DFT results

compound & space group & theory & V/N [Å3/atom] \\
\hline
VMoCo6 & P-6m2 & r²SCAN & 11 \\